- diamond cubic Si, Ge_Si–N_i, charge 0, spin 1/2, about Cs symmetry, nucleus: Si with 4 Si at 2.33 to 2.36 Å, 3.73 Å from the atom with the most spin, mean of 2 alike: DFT-HSE06 ∫(ρ↑ − ρ↓) dV over the atom's Voronoi cell 0.030 electrons, atomic s spin population ρs (PAW sphere) 0.003 electrons, p-orbital spin population in the atom's PAW sphere 0.009 electrons, atomic d spin population ρd (PAW sphere) 0.001 electrons